First-principles data

Co5Ni3Si2Ge2 (space group Pmm2, #25) | AM05 | magnetic moment 0.04 μB/atom
TiSiO4 (space group F-43m), on the lattice of SnSiO4 | PBEsol | bulk modulus 81 GPa
NaN3 (space group C2/m, #12), at 4.5 GPa | PBEsol+D3(BJ) (remark: doubtful) | electron effective mass 1.09 m_e
Mg4SSeTe2 (space group P3m1, #156) | PBE | computed band gap 1.61 eV
Li2TiO3 (space group C2/c), -2.4% biaxial strain in the (001) plane | PBE | lattice constant a 5.099 Å | lattice constant b 8.427 Å | lattice constant c 5.094 Å | density 3.573 g/cm³ | mean distance to the nearest neighbour 1.985 Å | shortest distance from O to its first shell of neighbours 1.964 Å [expt.: unstrained Li2TiO3 (β, C2/c): density = 3.413 g/cm³ (ceramic, biphasic sample, nominal 20 mol% Li2TiO3 in Li4SiO4, XRD Rietveld refinement)]
W3NbSe5Te3 (space group P3m1, #156) | rev-vdW-DF2 | formation energy -0.42 eV/atom
Ge7Si (space group P3m1), -2.25% uniaxial strain along [11-20] | PBEsol | energy relative to the unstrained cell 4.899 meV/atom | uniaxial stress, positive in tension -2.965 GPa
KSnS2 (space group R-3m, #166), uniaxially strained by +3% along [0001] | r2SCAN | density of states within about 0.2 eV of the Fermi level 0.697 states/eV per atom | mean Fermi velocity 2.529 10⁵ m/s
Li2PtH4 (space group I4/mmm, #139) | PBEsol | lattice constant a 4.729 Å | lattice constant c 5.702 Å | density 5.548 g/cm³ | mean distance to the nearest neighbour 1.805 Å
Hf2ZrTiO8 (space group P-42m) | AM05 | computed smallest direct gap 3.330 eV
CdMnSeTe (space group R3m, #160) | PBEsol (remark: not the ground state) | hole mass (harmonic mean over directions) 0.120 m_e | largest spin moment on one atom 4.239 μB
SnSi3 (space group P-4m2, #115), under biaxial strain of +2% in the (110) plane | GFN1-xTB (tight binding) | energy relative to the unstrained cell 6.162 meV/atom | mean in-plane stress, positive in tension 2.018 GPa